Computed values

Task: estimate the LDA result for CaTiO3 with the perovskite structure (biaxially strained (110) film, ε = 0%, space group P-1, pseudo-cubic frame with a ≤ b) (remark: the same calculation in r2SCAN+rVV10 missed its lab check; r2SCAN+rVV10 missed a lab check of how strain shifts anatase's soft mode).
Answer: fraction of the a-axis ionic permittivity due to the soft mode 0.45 and relative contribution of the soft mode to the lattice dielectric constant along b 0.75

Q: What does GGA-PBEsol give for RP-structured Ba3Ti2O7 (I4/mmm phase under -2% (001) epitaxial strain, Ruddlesden-Popper aristotype axes chosen so that a ≤ b) (remark: the same calculation in r2SCAN+rVV10 missed its lab check; r2SCAN+rVV10 missed a lab check of how strain shifts anatase's soft mode)?
A: The fraction of the a-axis ionic permittivity due to the soft mode is 0.24 and the relative contribution of the soft mode to the lattice dielectric constant along b is 0.24.